First-principles data

When Si9O17Te (P21, #4) is calculated with r2SCAN, the average volume per atom is 15.4 A^3/atom.